{"compound": "NbMo₈", "space_group": "I4/mmm, tetragonal", "system": "neutral niobium antisite on the molybdenum site (next to 8 Mo), 27-atom cell", "method": "r2SCAN", "mean outward relaxation of the nearest neighbours around the defect [Å]": 0.021, "max. displacement of host atoms [Å]": 0.022}
{"compound": "MgCdSSe", "space_group": "Cm, monoclinic", "system": "neutral selenium vacancy (next to 3 Cd and 1 Mg), 36-atom cell", "method": "r2SCAN", "mean outward relaxation of the nearest neighbours around the defect [Å]": -0.356, "max. displacement of host atoms [Å]": 0.634}
{"compound": "MgLa₂Cu₂", "space_group": "P4/mbm, tetragonal", "system": "neutral copper vacancy, 30-atom cell", "method": "r2SCAN", "remark": "doubtful: the result may have an error that comes from the set-up or the analysis", "mean outward relaxation of the nearest neighbours around the defect [Å]": 0.059}
{"compound": "ordered Zr₃In₀.₇₅Ga₀.₂₅", "space_group": "P4/mmm, tetragonal", "system": "neutral indium vacancy (site 1 of 2), 32-atom cell", "method": "r2SCAN", "mean outward relaxation of the nearest neighbours around the defect [Å]": -0.018, "max. displacement of host atoms [Å]": 0.045}